First-principles data

zinc-blende gallium(III) arsenide, pair made of an As vacancy defect and N on the As site, charge +1, atom: As with 4 Ga at 2.45 to 2.51 Å, 3.9 Å from the defect | PBEsol ΔSCF on r2SCAN geometries (remark: such values missed their lab check; one k-point can split like atoms by about 0.3 eV) | As 3d core-level shift relative to the perfect crystal: 0.36 eV